DFT results

Formula; Space group; System; Functional; Result
BaCaV2O7; Pnma; -; r²SCAN+U; four-phonon contribution to the total scattering rate of heat-carrying phonons at 300 K (BTE, r2SCAN+U) 22.6 %
MgMnCl4; R-3m; -; r²SCAN+U+rVV10; "four-phonon contribution to the total scattering rate of heat-carrying phonons at 300 K (BTE, r2SCAN+U) 9.4 %; thermal-conductivity-weighted median phonon mean free path Λ50 at 300 K (Boltzmann transport, r2SCAN with Hubbard U) 14.1 nm"
YMoO3; Pnma, orthorhombic; -; r²SCAN+U+rVV10; "four-phonon contribution to the total scattering rate of heat-carrying phonons at 300 K (BTE, r2SCAN+U) 26.0 %; thermal-conductivity-weighted median phonon mean free path Λ50 at 300 K (Boltzmann transport, r2SCAN with Hubbard U) 2.8 nm"
Al2VO5; C2/c, monoclinic; temperature: 300; r²SCAN+U; "four-phonon contribution to the total scattering rate of heat-carrying phonons at 300 K (BTE, r2SCAN+U) 3.8 %; thermal-conductivity-weighted median phonon mean free path Λ50 at 300 K (Boltzmann transport, r2SCAN with Hubbard U) 43.9 nm"
MnPd3O6; P2/m, monoclinic; temperature: 300; r²SCAN+U; "four-phonon contribution to the total scattering rate of heat-carrying phonons at 300 K (BTE, r2SCAN+U) 3.4 %; thermal-conductivity-weighted median phonon mean free path Λ50 at 300 K (Boltzmann transport, r2SCAN with Hubbard U) 60.2 nm"
O'3-sodium nickelate; -; temperature: 300, grain: 20; r²SCAN+U; "four-phonon contribution to the total scattering rate of heat-carrying phonons at 300 K (BTE, r2SCAN+U) 8.1 %; thermal-conductivity-weighted median phonon mean free path Λ50 at 300 K (Boltzmann transport, r2SCAN with Hubbard U) 18.5 nm"
Na2WO4 (disodium tungstate); Fd-3m, cubic; -; r²SCAN+U; four-phonon contribution to the total scattering rate of heat-carrying phonons at 300 K (BTE, r2SCAN+U) 11.4 %
Cu3MgFe2O8; C2/m, monoclinic; temperature: 300, grain: 20; r²SCAN+U; "four-phonon contribution to the total scattering rate of heat-carrying phonons at 300 K (BTE, r2SCAN+U) 3.6 %; thermal-conductivity-weighted median phonon mean free path Λ50 at 300 K (Boltzmann transport, r2SCAN with Hubbard U) 76.8 nm"
MgNi4O8; R-3m, rhombohedral; temperature: 300; r²SCAN+U; "four-phonon contribution to the total scattering rate of heat-carrying phonons at 300 K (BTE, r2SCAN+U) 3.0 %; thermal-conductivity-weighted median phonon mean free path Λ50 at 300 K (Boltzmann transport, r2SCAN with Hubbard U) 97.5 nm"
Mg6NiO8; Fm-3m; -; r²SCAN+U; four-phonon contribution to the total scattering rate of heat-carrying phonons at 300 K (BTE, r2SCAN+U) 4.0 %
βII-lithium iron silicate; -; temperature: 300; r²SCAN+U; "four-phonon contribution to the total scattering rate of heat-carrying phonons at 300 K (BTE, r2SCAN+U) 6.3 %; thermal-conductivity-weighted median phonon mean free path Λ50 at 300 K (Boltzmann transport, r2SCAN with Hubbard U) 61.2 nm"
LaMoO3; Pnma, orthorhombic; temperature: 300; r²SCAN+U; "four-phonon contribution to the total scattering rate of heat-carrying phonons at 300 K (BTE, r2SCAN+U) 8.1 %; thermal-conductivity-weighted median phonon mean free path Λ50 at 300 K (Boltzmann transport, r2SCAN with Hubbard U) 41.9 nm"
MnVO4; Cmcm, orthorhombic; temperature: 300; r²SCAN+U; "four-phonon contribution to the total scattering rate of heat-carrying phonons at 300 K (BTE, r2SCAN+U) 4.2 %; thermal-conductivity-weighted median phonon mean free path Λ50 at 300 K (Boltzmann transport, r2SCAN with Hubbard U) 16.5 nm"
spinel cobalt gallate; -; temperature: 300; r²SCAN+U; "four-phonon contribution to the total scattering rate of heat-carrying phonons at 300 K (BTE, r2SCAN+U) 3.5 %; thermal-conductivity-weighted median phonon mean free path Λ50 at 300 K (Boltzmann transport, r2SCAN with Hubbard U) 182.7 nm"
BaCu2O2; I4_1/amd, tetragonal; -; r²SCAN+U; four-phonon contribution to the total scattering rate of heat-carrying phonons at 300 K (BTE, r2SCAN+U) 18.1 %
LiCaP; Pnma, orthorhombic; -; r²SCAN+U; four-phonon contribution to the total scattering rate of heat-carrying phonons at 300 K (BTE, r2SCAN+U) 6.0 %
Mn2GeO4 (manganese orthogermanate); Fd-3m, cubic; temperature: 300; r²SCAN+U; "four-phonon contribution to the total scattering rate of heat-carrying phonons at 300 K (BTE, r2SCAN+U) 5.9 %; thermal-conductivity-weighted median phonon mean free path Λ50 at 300 K (Boltzmann transport, r2SCAN with Hubbard U) 68.0 nm"
MgV4O10; Amm2, orthorhombic; temperature: 300; r²SCAN+U; "four-phonon contribution to the total scattering rate of heat-carrying phonons at 300 K (BTE, r2SCAN+U) 24.0 %; thermal-conductivity-weighted median phonon mean free path Λ50 at 300 K (Boltzmann transport, r2SCAN with Hubbard U) 10.0 nm"
ScCrBr6; P-31c; -; r²SCAN+U+rVV10; "four-phonon contribution to the total scattering rate of heat-carrying phonons at 300 K (BTE, r2SCAN+U) 9.0 %; thermal-conductivity-weighted median phonon mean free path Λ50 at 300 K (Boltzmann transport, r2SCAN with Hubbard U) 24.4 nm"
MgFeGe2O6; C2/c, monoclinic; temperature: 300; r²SCAN+U; "four-phonon contribution to the total scattering rate of heat-carrying phonons at 300 K (BTE, r2SCAN+U) 4.4 %; thermal-conductivity-weighted median phonon mean free path Λ50 at 300 K (Boltzmann transport, r2SCAN with Hubbard U) 57.1 nm"
CaMn2SnO6; P2_1, monoclinic; temperature: 300; r²SCAN+U; "four-phonon contribution to the total scattering rate of heat-carrying phonons at 300 K (BTE, r2SCAN+U) 14.0 %; thermal-conductivity-weighted median phonon mean free path Λ50 at 300 K (Boltzmann transport, r2SCAN with Hubbard U) 48.2 nm"
MnHfCl6; P-31c, trigonal; -; r²SCAN+U+rVV10; "four-phonon contribution to the total scattering rate of heat-carrying phonons at 300 K (BTE, r2SCAN+U) 13.0 %; thermal-conductivity-weighted median phonon mean free path Λ50 at 300 K (Boltzmann transport, r2SCAN with Hubbard U) 18.0 nm"
GeO2 (germanium oxide); P-31m, trigonal; -; r²SCAN+U; four-phonon contribution to the total scattering rate of heat-carrying phonons at 300 K (BTE, r2SCAN+U) 2.0 %
Cu2Cd3(AsO4)4; P1; -; r²SCAN+U; four-phonon contribution to the total scattering rate of heat-carrying phonons at 300 K (BTE, r2SCAN+U) 19.1 %